First-principles data

Calculations on the etch step (*Si)(*SiH)2SiF + HF(g) → (*SiH)2SiF2 + *SiH (HF breaking the Si-Si back bond) on Si(110), with one H on each top Si atom (1.25 nm² cell) with transition-state theory on HSE06-D3(BJ)//r2SCAN+rVV10 with a CCSD(T) cluster correction (remark: r2SCAN+rVV10 missed its lab check on barriers) yield a log10(r/s⁻¹) for barrier crossing per vacant site from the gas at 1 Torr and 25 °C of -26.7, a log10(r/s⁻¹) for barrier crossing per vacant site from the gas at 1 Torr and 250 °C of -13.9, a log10(r/s⁻¹) for barrier crossing per vacant site from the gas at 1 Torr and 600 °C of -6.9, a log10 of the forward rate constant (s⁻¹) at 25 °C, starting from the adsorbed reactant of -21.3 and a log10 of the forward rate constant (s⁻¹) at 250 °C, starting from the adsorbed reactant of -7.0. With transition-state theory on HSE06-D3(BJ)//r2SCAN+rVV10 with a CCSD(T) cluster correction, we obtain for the etch step (*O)2SiF2 + FNO(g) → (*O)SiF3 + *ONO (FNO breaking the Si-O back bond) on α-quartz SiO2(0001) with 9.7 geminal silanols per nm² (1.44 nm² cell) (remark: r2SCAN+rVV10 missed its lab check on barriers; a lower path may exist) a log10(r/s⁻¹) for barrier crossing per vacant site from the gas at 1 Torr and 25 °C of -12.8, a log10(r/s⁻¹) for barrier crossing per vacant site from the gas at 1 Torr and 250 °C of -7.2, a log10(r/s⁻¹) for barrier crossing per vacant site from the gas at 1 Torr and 600 °C of -4.0, a log10 of the forward rate constant (s⁻¹) at 25 °C, starting from the adsorbed reactant of -7.1, a log10 of the forward rate constant (s⁻¹) at 250 °C, starting from the adsorbed reactant of 0.6 and a log10 of the forward rate constant (s⁻¹) at 600 °C, starting from the adsorbed reactant of 4.7.